Computed values

crystal, method, remark, result
the reaction CH3I* → CH3* + I* on Si-terminated IrSi(011) (axes b < a < c), r²SCAN+rVV10//rev-vdW-DF2, not checked against measurements, "surface reaction energy ΔE, each adsorbate in its own cell -1.96 eV"
electron-impact ion-pair formation from gas-phase Ge(O)H giving GeH⁺ and O⁻, r²SCAN-D4//ωB97X-D3(BJ), not checked against measurements, 0 K thermochemical limit for the reaction 11.30 eV